First-principles data

Rb2CaPbSb2 (space group Ibam) / r2SCAN+rVV10 / centroid of the occupied Sb 5s PDOS (E_VBM = 0) -8.72 eV / Sb 5p orbital occupancy per atom 4.3 / centroid of the occupied Sb 5p PDOS (E_VBM = 0) -1.89 eV
monoclinic VGa2Al8 (space group C2/m) / r2SCAN meta-GGA / DOS at the Fermi level 0.36 per eV per atom
rhombohedral thallous hexafluorophosphate (TlPF6) (space group R-3) / r2SCAN meta-GGA / F 2p orbital occupancy per atom 5.5 / centroid of the occupied F 2p PDOS (E_VBM = 0) -3.05 eV
monoclinic Zr2Se3 (space group C2/m) / r2SCAN meta-GGA (remark: metallic, and in good metals electrons carry most of the heat) / bulk/shear modulus ratio 1.68 / longitudinal acoustic velocity 4.61 km s⁻¹ / transverse elastic wave velocity v_t 2.65 km s⁻¹ / average elastic wave velocity v_m 2.95 km s⁻¹ / θ_D 307 K / κ_L,min 0.68 W/mK